Calculated properties

Within DFT (r2SCAN), Si-terminated fluorite CoSi2(111) with one adsorbed Co atom per cell (cut with its top layer 0.77 Å above the next (Co) layer, 147 Å² surface cell) is found to have a mean adsorbate–surface bond length d(Co–Co) of 2.47 Å and a mean Si–Co bond distance across the interface between added atoms and substrate of 2.24 Å.
Within ωB97M-V//r2SCAN+rVV10, MoO2Cl2 adsorbed on diamond(100)-(2×1), with one H on each dimer atom (coverage 0.99 per nm², intact) (remark: not checked against measurements) is found to have an electronic adsorption energy ΔE_ads, exothermic negative of -0.44 eV.
Within r2SCAN+rVV10, a short-circuited V(001)/PbTiO3(001)/V(001) capacitor with a tetragonal P4mm film (single-domain TiO2-terminated slab, 17 cation layers thick, bcc V constrained to the slab's in-plane lattice, abrupt contacts) (remark: not checked against measurements; the electrode is strained by up to 7.9%; sensitive to the k-mesh; carriers spilled into the film in r2SCAN+rVV10, so barriers and fields reflect a pinned band edge, not the interface) is found to have an internal electric field along the film normal (positive along the polarization) of -0.8 MV/cm.
Within r2SCAN+rVV10, polar orthorhombic (Pca21) Hf0.5Zr0.5O2 with Be on 3.12% of the cation sites and compensating vacancies on 1.56% of the O sites ((111) film at +2% biaxial strain, one quasi-random Zr16Hf15BeO63 cell, single domain, axis 1 the long one and 3 along the polarization as counted from fluorite) is found to have a clamped-ion piezoelectric stress constant e33 of 0.56 C m⁻², an ion-relaxation contribution to e33 of -1.65 C m⁻² and an unrelaxed-ion elastic constant C33 of 419 GPa.
Within HISS + one-dimensional multiphonon theory with HSE06 coupling, a substitutional lutetium impurity at the hafnium site (LuHf) in ferroelectric orthorhombic hafnium oxide (spin state with total moment 1 μB for defect charge 0 and 0 μB for defect charge -1) (remark: the same atoms are lower as another defect; the carrier changes its orbital on the way; from an extrapolated curve; near or past the s-wave limit, so it only shows fast capture; such values missed their lab check badly, and real capture can be far faster) is found to have a direct multiphonon hole capture cross-section at 300 K, charge state -1 of 2.8e-13 cm².
Within DFT (r2SCAN), a gold interstitial defect (Au_i) in alpha-alumina (remark: the spin is unsure; a lower state may be missing; the guest may have taken a host atom's site) is found to have a local magnetic moment on the Au atom in charge state +3, within its PAW sphere of 0.92 μ_B and a local magnetic moment on the Au atom in charge state +2, within its PAW sphere of 0.53 μ_B.
A substitutional silicon impurity at the hafnium site (SiHf) in HZO (#7) (polar orthorhombic phase, Hf and Zr in alternate (001) planes, charge -1, spin 1/2, about C1 symmetry, nucleus: O with 2 Zr at 2.06 to 2.14 Å and 1 Hf at 2.09 Å, 2.8 Å from the atom with the most spin) was studied in r2SCAN on HSE06 geometries, where its ¹⁷O quadrupolar coupling constant C_Q equals 1.36 MHz and its site spin magnetisation (Voronoi-cell integration) equals 0.040 electrons.
Hf adatom on a freestanding InSe monolayer was studied in r2SCAN+rVV10 (remark: such values missed their lab check), where its (2+/+) double donor level above the valence band equals 0.22 eV, its (2+/+) double donor level below the conduction band equals 1.85 eV and its absolute (+2/+1) transition level (vacuum level = 0) equals -6.05 eV.
Within r2SCAN ΔSCF on r2SCAN+rVV10 geometries, an O atom (in H3HfO3; bonded to H and Hf; accepting an H bond from O; one of 3 alike) of the adsorbed product of the step O-HfCl(OH)2* + H2O → O-Hf(OH)3* + HCl (earlier: HfCl4 binds at O-H and loses Cl as HCl, then H2O replaces the grafted group's Cl with OH, releasing HCl (twice)) on α-cristobalite SiO2(101) with 4.9 single silanols per nm² (coverage 0.61 per nm²) (remark: its lab check passed, but had no case like this; the product may have lower forms) is found to have an O 1s BE (vs. E_vac of the adsorbate-free surface, one-point calibration to experiment) of 537.72 eV, an E_B(O 1s) − E_B(substrate O 1s) of -0.25 eV, an O 1s initial-state shift vs. the substrate line of -0.27 eV and an O 1s core-level shift from the substrate line (final-state part only) of 0.02 eV.
Within RPBE//rev-vdW-DF2, the reaction Ni(tmeda)Cl2* + Si* → Ni(tmeda)Cl* + SiCl* on Si-terminated NiSi2(111) (tmeda: tetramethylethylenediamine) (remark: this method puts whole depositions too far uphill) is found to have an energy of reaction with all species adsorbed separately of -0.86 eV.
gaseous Mo(acac)2 (name: bis(acetylacetonato)molybdenum) was studied in ωB97M-V//ωB97X-D3(BJ) (remark: a ground state's spin is unsure), where its molybdenum 4d content of the orbital containing the added electron in the rearranged negative ion equals 73 %, its oxygen 2p content of the orbital containing the added electron in the rearranged negative ion equals 20 % and its root-mean-square (RMS) radius of the attached electron's orbital in the structurally rearranged anion equals 1.5 Å.
aqueous Ge–Ge hydrolysis of the germanium model cluster Ge(OH)3–GeH3 (+3 explicit H2O, pure H2O, direct, no adduct, not the lowest path found) was studied in r2SCAN-D4/SMD//B3LYP-D4 (remark: this method missed its lab check; ωB97M-V's barriers for Ge and SiGe are far above those from measured etch rates), where its Gibbs free energy of activation ΔG‡ at 25 °C for the greatest climb from the reactants or any previously reached minimum equals 142.0 kJ mol⁻¹.